Calculated properties

Formula; Symmetry; System; Functional; Remark; Result
Nb dopant on the Zr site at the 180° (010) domain wall in orthorhombic Pca2_1 ZrO₂; -; tetragonal order reversed and polar layers in registry across the DW (local Pbca structure), defect charge +1, site (0, 0, 0) of the nonpolar reference cell, 1 defect/54 Å² of DW, DW propagation by O displacement across the cation plane; r2SCAN+rVV10; "not checked against measurements; uncorrected for its images' field, which can attract the wall"; "energy barrier for the domain wall to step through the defect in the easier direction 0.699 eV; E_a for the wall step through the defect, harder direction 0.706 eV; overall migration barrier of the domain wall past the defect in the easier direction 0.756 eV; overall activation energy for the domain wall to cross the defect, harder direction 0.757 eV"
gas-phase reaction Al(CH3CH(CH3)O)(CH3)2 + cyclo[OSiH2OSiH2OSiH2OSiH2] → Al(OSiH2OSiH2OSiH2OSiH2OCH(CH3)2)(CH3)2; -; "second reactant: a molecular model of a siloxane ring of four Si; surface modeled: silica"; r2SCAN-D4//ωB97X-D3(BJ); not checked against measurements; relative enthalpy ΔH of the singlet TS in step 2 of 2 at 298 K (separated reactants as zero) -89.0 kJ mol⁻¹
an isolated pair of neutral H and Xe atoms; -; lowest electronic state found, relative to the separate atoms; scalar-relativistic r2SCAN; not checked against measurements; "interaction energy at a separation of 2 Å 0.474 eV; interaction energy at a separation of 2.2 Å 0.225 eV; interaction energy at a separation of 2.4 Å 0.099 eV; interaction energy at a separation of 2.6 Å 0.037 eV; interaction energy at a separation of 2.8 Å 0.007 eV"
Ru; P6₃/mmc, no. 194; constant hydrostatic P = 8 GPa, tension ∥ [0001], other σ_ij relaxed, σ and ε referenced to the state under P alone; r²SCAN; past the first instability in r2SCAN; "transverse strain perpendicular to the loading direction and to [21̄1̄0] at 10% tensile strain -1.8 %; transverse strain perpendicular to the loading direction and to [21̄1̄0] at 12.5% tensile strain -2.1 %; transverse strain perpendicular to the loading direction and to [21̄1̄0] at 15% tensile strain -2.5 %; transverse strain perpendicular to the loading direction and to [21̄1̄0] at 17.5% tensile strain -2.9 %; transverse strain perpendicular to the loading direction and to [21̄1̄0] at 20% tensile strain -3.3 %; transverse strain perpendicular to the loading direction and to [21̄1̄0] at 22.5% tensile strain -3.8 %"
C in an interstitial site at the commensurate NiAl(110)/TaN(0001) interface, TaN in the WC-type structure with Ta termination; -; interfacial solute density of one atom per 1.51 nm², 13:20 surface cells in coincidence at 16.1°, TaN side strained by 1.5% and -0.6%; PBEsol; "the same calculation in r2SCAN missed its lab check; an idealized interface, with no sites tried inside the TaN; a lower, rearranged form isn't counted; the conductor would break within itself first"; Rice-Wang change in work of separation per solute atom, solute on the TaN fracture surface (negative if embrittling) 0.00 eV
α-GaN; -; scandium–hydrogen defect pair (Sc_Ga–Hᵢ), charge +1, Cs symmetry, local vibrational mode: the 2nd highest of 5, a bend or wag of H across its bond to N; r²SCAN; -; vibrational frequency in the harmonic approximation 1003 cm-1
Co(0001) under 1.5% of biaxial compression; -; -; r2SCAN+rVV10; -; workfunction 5.18 eV
amorphous InGaZnO4 (cooled at 3 K/ps); -; "In atom (bonded to 5 O; 3.54 Å from the defect) at interstitial H (charge +1; as a hydroxyl; nearest metals Ga at 2.3 Å, Zn at 2.4 Å, Zn at 2.5 Å, Ga at 2.6 Å and Zn at 3.2 Å)"; r²SCAN; "such values missed their lab check, which had only other elements; a learned potential made the glass"; "C_Q(¹¹⁵In) 259 MHz; EFG asymmetry parameter η 0.83"
SiOCH model surface of methylated a-SiO₂ (2.8 Si-CH₃/nm², 1.4 OH/nm²); -; reaction O-H* + SiH2I2 → O-SiH2I* + HI, 1.45 nm² surface unit cell; r2SCAN+rVV10; "not checked against measurements; one patch of a glass that a learned potential made; the slab may have a lower form"; "reaction energy from the separated reactants to the adsorbed products -0.70 eV; overall energy change of reaction from isolated reactants to isolated products -0.52 eV; energy of desorption of the volatile product 0.19 eV"
hexagonal wurtzite AlN having Ca on 18.8% of its cation sites and compensating vacancies on 6.25% of its N sites; -; unstressed single-domain crystal, disorder represented by a single Al₃₉Ca₉N₄₅ quasirandom cell; HSE06; the same calculation in r2SCAN+rVV10 missed its lab check; "d33 8.5 pm/V; d31 -3.4 pm/V; d15 -3.4 pm/V; clamped-film piezoelectric coefficient d33,f along c 5.58 pm/V"
NbSi₂; P6₂22, no. 180; hop of a host Nb atom into an adjacent Nb vacancy, d = 3.25 Å, Δ(x, y, z) = (0.5, 0, -0.33) in fractional coordinates; LAK + a wind-force scattering model; "the same calculation in r2SCAN missed its lab check; its sign is often wrong in transition metals"; electron-wind coefficient K = Z*_wind ρ for current along the jump (negative for a push along the electron flow) -369 μΩ·cm
P2* → 2 P* on the Si-terminated (110) surface of Mo₃Si; -; -; rev-vdW-DF2; "this method missed its lab check; a bond is so stretched that an adsorbate may be little more than its pieces"; reaction barrier measured from the adsorbed reactant 0.27 eV
monoclinic HfO₂; -; fluorine–hydrogen defect pair (F_O–Hᵢ), charge -1, spin 1/2, on the O site with 3 Hf at a mean 2.08 Å, about C1 symmetry, nucleus: O with 3 Hf at 2.01 to 2.11 Å, 3.53 Å from the atom with the most spin; r2SCAN on HSE06 geometries; "this charge is never the stable one; in a test radical the isotropic part was over 25% off the all-electron value"; "isotropic part of the ¹⁷O hyperfine tensor -9.52 MHz; uniaxial hyperfine constant b of the oxygen-17 nucleus (A∥ = a + 2b) -3.61 MHz"
gas-phase reaction AlCl2(OtBu) → AlCl2(OH) + Me2C=CH2; -; -; transition-state theory on CCSD(T)//PBE0-D3(BJ); not checked against measurements; "lg(k∞/s⁻¹) at T = 200 °C -13.2; lg(k∞/s⁻¹) at T = 300 °C -8.4; lg(k∞/s⁻¹) at T = 400 °C -5.1"
zinc-blende BN; -; substitutional antimony impurity at the boron site (Sb_B); DD-RSH-CAM; -; "distance between Sb and its nearest neighbor N in the +2 charge state 1.85 Å; displacement of Sb from the lattice site in charge state +2 0.01 Å; distance between Sb and its nearest neighbor N in the +1 charge state 1.88 Å; displacement of Sb from the lattice site in charge state +1 0.17 Å; distance between Sb and its nearest neighbor N in the 0 charge state 1.90 Å; displacement of Sb from the lattice site in charge state 0 0.29 Å"
single N_Si defect 3.1 Å beneath the Si-terminated (111) surface of C54-TiSi₂; -; shortest axis a, longest axis c, nitrogen relaxes out of the lattice site; RPBE on rescaled rev-vdW-DF2 geometries; "the same calculation in rev-vdW-DF2 missed its lab check on pure metals; the clean surface is partly reconstructed; a host atom moved far off its site; reference state: metastable, as a structure with a displaced host atom lies lower"; segregation energy E_seg with respect to the same type of site at a depth of 4.4 Å (negative if this site is favoured) -0.18 eV
W (110), bare; -; "reaction Hf(NEtMe)4 → C12H31HfN4* + H* (by C-H scission; Hf(NEtMe)4 = tetrakis(ethylmethylamido)hafnium), 1.13 nm² surface unit cell"; optB88-vdW//r2SCAN+rVV10; "r2SCAN+rVV10 missed its lab check on barriers; crowded by its periodic images"; "ΔE‡ (from the adsorbed state) 0.48 eV; transition-state energy relative to the separated reactants -2.72 eV"
Ti(CH₃)(NH)Cl₃* fragmentation step giving Ti(NH)Cl₃* + CH₃* on a TiN(100) slab with an N/Ti mixed termination; -; -; r2SCAN+rVV10//rev-vdW-DF2; this method puts whole depositions too far uphill; ΔE of reaction with adsorbates at infinite separation -0.53 eV
fcc Ag Σ25(430)[001] STGB; -; -; r²SCAN; "not checked against measurements; may depend on the cell's size"; work of separation, W_sep 1.80 J m-2
Ga₂O₃ in the amorphous state; -; O atom (bonded to 3 Ga at 1.83 to 1.99 Å) (the 2nd highest in coupling of 3 such), quenched structure 2, no defects; LAK on r2SCAN geometries; "such values missed their lab check; a learned potential made the glass"; ¹⁷O quadrupolar coupling constant C_Q 5.37 MHz
slab model of the tetragonal Hf₀.₅Zr₀.₅O₂ (101) surface (P42/nmc, free-standing, 5 cation layers); -; 3.6 x 3.6 x 5.2 Å reference cell for hkl, interleaved Hf and Zr planes, top and bottom surfaces each with 4 H₂O adsorbed per 45 Å² cell; r2SCAN+rVV10; "not checked against measurements; it may have no barrier to the lower form; sensitive to the arrangement of H; only metastable"; "cation layer 1–2 spacing change vs. bulk (layer 1 on the higher-E_vac side) 1.1 %; cation layer 2–3 spacing change vs. bulk (layer 1 on the higher-E_vac side) 0.4 %; cation layer 3–4 spacing change vs. bulk (layer 1 on the higher-E_vac side) 0.4 %; cation layer 4–5 spacing change vs. bulk (layer 1 on the higher-E_vac side) 1.1 %"
gaseous InMe(OiPr)⁺; -; cation of: isopropoxo(methyl)indium; ωB97M-V//ωB97X-D3(BJ); -; spin multiplicity of the ground state 1
isolated system of one neutral selenium atom and one neutral lead atom; -; lowest-lying state found, unrestricted orbitals; scalar-relativistic r2SCAN; -; "expectation value of S² at a separation of 1.4 Å 0.00; expectation value of S² at a separation of 1.5 Å 0.00; expectation value of S² at a separation of 1.6 Å 0.00; expectation value of S² at a separation of 1.8 Å 0.00; expectation value of S² at a separation of 2 Å 0.00; expectation value of S² at a separation of 2.2 Å 0.00"
isolated system of one neutral helium atom and one neutral fluorine atom; -; lowest state found, E(AB) − E(A) − E(B); scalar-relativistic ωB97M-V; not checked against measurements; "interaction energy at a separation of 2 Å 0.049 eV; interaction energy at a separation of 2.2 Å 0.013 eV"
amorphous multicomponent oxide with In, Ga and Zn cations in a mole ratio of 1:4:1; -; O atom (bonded to 1 In and 2 Ga at 1.86 to 2.23 Å), quenched structure 1, no defects; r2SCAN with semicore states; "such values missed their lab check; a learned potential made the glass; the sign means little, as η is near 1"; ¹⁷O quadrupolar coupling constant C_Q -2.18 MHz
iPrOH adsorbed on bare MgO(100); -; not dissociated, surface concentration 0.71E14 cm-2; r2SCAN+rVV10; -; binding energy to the surface (negative if bound) -0.82 eV
wurtzite AlN with Sr on 4.17% of the cation sites and Hf on 4.17% of the cation sites; -; stress-free, one quasi-random Al44Sr2Hf2N48 cell, single domain; r²SCAN; the same calculation in r2SCAN+rVV10 missed its lab check; "d33 6.9 pm/V; d31 -2.7 pm/V; d15 -3.1 pm/V; clamped-film piezoelectric coefficient d33,f along c 5.04 pm/V"
amorphous In-Ga-Zn oxide (In:Ga:Zn = 5:1:6); -; O atom (bonded to 2 In, 1 Ga and 1 Zn at 2.02 to 2.22 Å), defect-free, quenched sample 1; LAK on r2SCAN geometries; "such values missed their lab check; a learned potential made the glass"; ¹⁷O quadrupolar coupling constant C_Q -2.06 MHz
HfCp(NMe2)3 adsorbed on a free monolayer of WSe2; -; not dissociated, surface concentration 0.66E14 cm-2; RPBE-D3//r2SCAN+rVV10; not checked against measurements; binding energy to the surface (negative if bound) -0.89 eV
gas-phase dissociation SnHMe2⁺ → SnMe2 + H⁺; -; -; ωB97M-V//ωB97X-D3(BJ); not checked against measurements; dissociation energy (T = 0 K) 8.75 eV
4H-SiC; -; substitutional molybdenum impurity at the silicon site (Mo_Si), 2a site, CN = 4 (C), d_avg = 1.88 Å; DD-RSH-CAM; -; "ZPL energy for electron capture by the +1 charge state 2.10 eV; E_rel (e⁻ capture at q = +1) 0.35 eV; average phonon energy ⟨ħω⟩ for electron trapping at a defect of charge +1 96 meV; lower limit on the Huang–Rhys factor for electron capture by a center of charge +1 3.6; classical energy barrier to non-radiative electron capture by the defect in charge state +1 2.21 eV; emission peak energy for radiative electron capture in charge state +1 1.75 eV"
gas-phase fragmentation of the MoH(CO)⁻ anion to MoH⁻ and neutral CO; -; -; ωB97M-V//ωB97X-D3(BJ); "not checked against measurements; a ground state's spin is unsure"; dissociation energy (T = 0 K) 1.23 eV